At the rev-vdW-DF2 level, NHCHCHNH adsorbed on NiAl(110) exposing both Al and Ni atoms shows a shortest interfacial N–Al bond, adsorbate N to surface Al of 1.93 Å, a shortest interfacial N–Ni bond, adsorbate N to surface Ni of 1.99 Å, a shortest interfacial C–Ni bond, adsorbate C to surface Ni of 2.03 Å, a longest N-H bond length in the adsorbate of 1.03 Å, a longest N-C bond length in the adsorbate of 1.44 Å and a longest C-H bond length in the adsorbate of 1.10 Å. At the rev-vdW-DF2 level, tetrakis(dimethylamino)hafnium (TDMAH) on clean aluminum (111) (molecularly adsorbed at 0.91 per nm²) shows a closest bonding distance of adsorbate N to surface Al of 1.99 Å. According to rev-vdW-DF2, Ta((CH3)3CN)(N(CH3)2)3 adsorbed on Al-terminated Al3Ta(110) precovered with 15.1 H per nm² (simulation cell of 1.86 nm² in the surface plane) has a shortest interfacial N–Al bond, adsorbate N to surface Al of 2.02 Å, a C–C bond length in the adsorbate of 1.54 Å, a longest Ta-N bond length in the adsorbate of 2.33 Å and a longest C-N bond length in the adsorbate of 1.49 Å. According to r²SCAN+rVV10, Al(NMe2)3 adsorbed on amorphous Al2O3 with 7.2 OH per nm² (molecularly adsorbed at 0.90 per nm²) (remark: one small patch, and a learned potential made the glass; the surface is metastable, as it has a lower form; at best metastable, as a reacted form is lower in r2SCAN+rVV10; a bond of the surface opens) has a closest bonding distance of adsorbate N to surface Al of 2.01 Å, a closest bonding distance of adsorbate Al to surface O of 1.87 Å, a shortest donor-H-to-acceptor distance in O-H···N hydrogen bonds from the surface of 2.37 Å, a maximum adsorption-induced Al–N bond length change of 0.234 Å, a maximum adsorption-induced C–N bond length change of 0.042 Å and a maximum adsorption-induced C–H bond length change of -0.010 Å. According to rev-vdW-DF2, iPr-dad adsorbed on Al/Co-terminated CoAl(110) (iPr-dad: 1,4-diisopropyl-1,4-diazabutadiene) has a shortest interfacial N–Al bond, adsorbate N to surface Al of 1.98 Å, a shortest interfacial N–Co bond, adsorbate N to surface Co of 2.05 Å, a shortest interfacial C–Co bond, adsorbate C to surface Co of 2.00 Å, a r_max(C–C), adsorbate-internal bonds of 1.53 Å and a longest C-N bond length in the adsorbate of 1.50 Å. According to rev-vdW-DF2, N2 adsorbed on Al-terminated Al3Ti(110) has a shortest interfacial N–Al bond, adsorbate N to surface Al of 1.95 Å, a shortest interfacial N–Ti bond, adsorbate N to surface Ti of 2.14 Å and a N–N bond length in the adsorbate of 1.44 Å. According to rev-vdW-DF2, atomic N adsorbed on Al-terminated θ-CuAl2(001) has a shortest interfacial N–Al bond, adsorbate N to surface Al of 1.84 Å. According to rev-vdW-DF2, NH2 adsorbed on Al3Sc(111) exposing both Al and Sc atoms has a shortest interfacial N–Al bond, adsorbate N to surface Al of 1.96 Å, a shortest interfacial N–Sc bond, adsorbate N to surface Sc of 2.23 Å and an internal N-H bond length of the adsorbate of 1.03 Å. At the rev-vdW-DF2 level, CH3NH surface species on a RuAl(100) slab with aluminum termination shows a shortest interfacial N–Al bond, adsorbate N to surface Al of 2.05 Å, an internal C-H bond length of the adsorbate of 1.10 Å, an internal C-N bond length of the adsorbate of 1.48 Å and an internal N-H bond length of the adsorbate of 1.03 Å. According to r²SCAN+rVV10, SiH3(NMe2) adsorbed on bare AlN(10-10) (molecularly adsorbed at 1.08 per nm²) (remark: at best metastable, as a reacted form is lower in r2SCAN+rVV10) has a closest bonding distance of adsorbate N to surface Al of 2.13 Å, a closest bonding distance of adsorbate Si to surface N of 1.85 Å, a closest bonding distance of adsorbate H to surface Al of 1.66 Å, a maximum adsorption-induced Si–N bond length change of 0.275 Å, a maximum adsorption-induced Si–H bond length change of 0.204 Å and a maximum adsorption-induced C–N bond length change of 0.045 Å. At the rev-vdW-DF2 level, CH3NH on Al-terminated gamma-TiAl(110) shows a shortest interfacial N–Al bond, adsorbate N to surface Al of 1.99 Å, an internal C-H bond length of the adsorbate of 1.10 Å, an internal C-N bond length of the adsorbate of 1.49 Å and an internal N-H bond length of the adsorbate of 1.03 Å.